First-principles data

[the study of a defect in DD-RSH-CAM (with r²SCAN's lattice and size correction)] 4H-zinc(II) sulfide, H_i defect: DD-RSH-CAM acceptor ionisation energy of the defect, measured from the valence band edge = 2.75 eV, DD-RSH-CAM depth of the defect's deepest level from the nearer band edge = 1.38 eV, DD-RSH-CAM donor level of H_i below the conduction band minimum = 1.38 eV, DD-RSH-CAM formation energy of H_i⁺ at the VBM referenced to H2 gas = -0.07 eV
[the study of a defect in DD-RSH-CAM (with r²SCAN+rVV10's lattice and size correction)] Br1 K1 O2 S1 [Pmmn], B_S defect: DD-RSH-CAM acceptor ionisation energy of the defect, measured from the valence band edge = 0.75 eV, DD-RSH-CAM depth of the defect's deepest level from the nearer band edge = 0.75 eV
[the study of a defect in DD-RSH-CAM (with r²SCAN+rVV10's lattice and size correction)] HgTe [P3221], Te vacancy: DD-RSH-CAM acceptor ionisation energy of the defect, measured from the valence band edge = 0.79 eV, DD-RSH-CAM depth of the deepest anion vacancy defect level, measured from the nearer of the VBM and CBM = 0.28 eV, DD-RSH-CAM donor transition level below the conduction band minimum = 0.57 eV
[the study of a defect in DD-RSH-CAM (in r²SCAN+rVV10's lattice)] Ag1 As1 Ga2 Se2 [I-4m2], As_Se defect: DD-RSH-CAM acceptor ionisation energy of the defect, measured from the valence band edge = 0.88 eV, DD-RSH-CAM depth of the defect's deepest level from the nearer band edge = 0.26 eV
[the study of a defect in DD-RSH-CAM (in r²SCAN+rVV10's lattice)] Br1 I1 In1 [C2], H_i defect: DD-RSH-CAM acceptor ionisation energy of the defect, measured from the valence band edge = 1.34 eV, DD-RSH-CAM depth of the defect's deepest level from the nearer band edge = 1.34 eV, DD-RSH-CAM donor level of H_i below the conduction band minimum = 2.33 eV, DD-RSH-CAM formation energy of H_i⁺ at the VBM referenced to H2 gas = 0.67 eV
[the study of a defect in DD-RSH-CAM (with r²SCAN's lattice and size correction)] CsIO3 [R3m], interstitial H: DD-RSH-CAM acceptor ionisation energy of the defect, measured from the valence band edge = 3.76 eV, DD-RSH-CAM depth of the defect's deepest level from the nearer band edge = 2.55 eV, DD-RSH-CAM donor level of H_i below the conduction band minimum = 2.55 eV, DD-RSH-CAM formation energy of H_i⁺ at the VBM referenced to H2 gas = -2.68 eV
[the study of a defect in DD-RSH-CAM (with r²SCAN+rVV10's lattice and size correction)] cadmium zinc selenide (CdZn2Se3) [Cc], Cu_Cd defect: DD-RSH-CAM acceptor ionisation energy of the defect, measured from the valence band edge = 1.58 eV, DD-RSH-CAM depth of the defect's deepest level from the nearer band edge = 1.08 eV
[a hydrogen-like model (on r²SCAN+rVV10's band mass)] Ag2 Hg1 S1 Sn1 Te3 [Cm], Na_S defect (remark: a hydrogen-like estimate): DD-RSH-CAM acceptor ionisation energy of the defect, measured from the valence band edge = 0.03 eV, DD-RSH-CAM depth of the defect's deepest level from the nearer band edge = 0.03 eV
[a hydrogen-like model (on r²SCAN's band mass)] indium(II) sulfide [I4/mmm], V_In defect (remark: a hydrogen-like estimate): DD-RSH-CAM acceptor ionisation energy of the defect, measured from the valence band edge = 0.00 eV, DD-RSH-CAM depth of the defect's deepest level from the nearer band edge = 0.00 eV
[the study of a defect in DD-RSH-CAM (with r²SCAN's lattice and size correction)] ordered Mg0.75Zn0.25O [Cm], H_i defect: DD-RSH-CAM acceptor ionisation energy of the defect, measured from the valence band edge = 5.41 eV, DD-RSH-CAM depth of the defect's deepest level from the nearer band edge = 1.01 eV, DD-RSH-CAM donor level of H_i below the conduction band minimum = 1.01 eV, DD-RSH-CAM formation energy of H_i⁺ at the VBM referenced to H2 gas = -2.89 eV
[the study of a defect in DD-RSH-CAM (with r²SCAN's lattice and size correction)] orthorhombic silver indium disulfide, F_i defect: DD-RSH-CAM acceptor ionisation energy of the defect, measured from the valence band edge = 0.43 eV, DD-RSH-CAM depth of the defect's deepest level from the nearer band edge = 0.43 eV
[the study of a defect in DD-RSH-CAM (on r²SCAN+rVV10's structures)] K1 Li2 P1 Se4 [I-42m], H_i defect: DD-RSH-CAM acceptor ionisation energy of the defect, measured from the valence band edge = 2.25 eV, DD-RSH-CAM depth of the defect's deepest level from the nearer band edge = 0.81 eV, DD-RSH-CAM donor level of H_i below the conduction band minimum = 0.81 eV